Simulation summary

compound; symmetry; case; functional; remark; result
B8 AlAs; -; uniaxial strain ε = +2% along [0001]; DFT-LDA; doubtful; ΔE vs. the undeformed cell 2.527 meV per atom
Ba2GeSe4; Ama2; -2.4% biaxial strain in the (001) plane; PET-OMAD-S (machine-learned potential); -; "ΔE vs. the undeformed cell 4.252 meV per atom; average of the two in-plane principal stresses (tension taken as positive) -0.931 GPa"
wurtzite CdSe; -; (0001) biaxial strain, ε = -1%; optB86b-vdW; -; "ΔE vs. the undeformed cell 1.587 meV per atom; average of the two in-plane principal stresses (tension taken as positive) -0.767 GPa"
LaAuSe2; Pnnm; -4.5% biaxial strain parallel to (010), zero out-of-plane strain; GGA-PBEsol; -; "ΔE vs. the undeformed cell 34.18 meV per atom; average of the two in-plane principal stresses (tension taken as positive) -4.936 GPa"
HfSnO4; I-4m2; +0.8% biaxial strain in the (110) plane; vdW-DF3-opt2; -; "ΔE vs. the undeformed cell 0.906 meV per atom; average of the two in-plane principal stresses (tension taken as positive) 1.345 GPa"
BaSr3O4; Pm-3m; (001) biaxial strain, ε = +2%; SevenNet-0 (machine-learned potential); -; "ΔE vs. the undeformed cell 6.416 meV per atom; average of the two in-plane principal stresses (tension taken as positive) 2.594 GPa"
Rb3CuI2; Immm; +1.5% biaxial strain in the (001) plane, other dimensions held; GGA-PBEsol; -; "ΔE vs. the undeformed cell 1.305 meV per atom; average of the two in-plane principal stresses (tension taken as positive) 0.316 GPa"
B19 TiAu; Pmma; (100) biaxial strain, ε = -1%; DFT-LDA; doubtful; "ΔE vs. the undeformed cell 3.535 meV per atom; average of the two in-plane principal stresses (tension taken as positive) -3.154 GPa"
4H-SnS2; -; uniaxial strain ε = -2.4% along [11-20]; PET-OMat-S+D3(BJ) (machine-learned potential); -; "ΔE vs. the undeformed cell 5.075 meV per atom; σ_uniaxial (tensile > 0) -3.013 GPa"
columbite TiO2; -; -1.5% biaxial strain parallel to (001), zero out-of-plane strain; MACE-MPA-0 (machine-learned potential); -; "ΔE vs. the undeformed cell 6.405 meV per atom; average of the two in-plane principal stresses (tension taken as positive) -6.742 GPa"
B2Al4AsSb5; P3m1; under +6.75% shear between [0001] and [1-100]; BLYP; -; "ΔE vs. the undeformed cell 11.81 meV per atom; shearing stress (τ) 2.063 GPa"
AuAlS2; R-3m; (0001) biaxial strain, ε = -1%; r²SCAN; -; "ΔE vs. the undeformed cell 1.930 meV per atom; average of the two in-plane principal stresses (tension taken as positive) -1.548 GPa"